Q: What does hybrid DFT (HSE06) give for monoclinic Y$_{4}$Ag$_{4}$SeS$_{3}$Te$_{4}$ (space group Pm)?
A: The energy of mixing ΔE$_{mix}$ (reference states: YAgSeTe and YAgSTe, both in space group R$\bar{3}$m) is 3.625 meV/atom.